Computed values

crystal & space group & system & method & result \\
\hline
Ru$_{4}$IrCo & P3m1 & -1.6% uniaxial strain along [11-20] & PBEsol+DMFT & calculated band gap E$_{g}$ 0.00 eV \\
Ag$_{8}$CuSb$_{3}$ & P3m1 & - & SevenNet-0 (machine-learned potential) & cell volume per atom 20.7 Å3/atom \\